{"formula": "hexagonal CrNbGe", "sg": "No. 189", "case": "without spin polarization", "xc": "r2SCAN", "heat of formation [eV atom⁻¹]": -0.2}
{"formula": "triclinic Fe₂NaO₃", "sg": "No. 2", "xc": "r2SCAN", "heat of formation [eV atom⁻¹]": -1.6}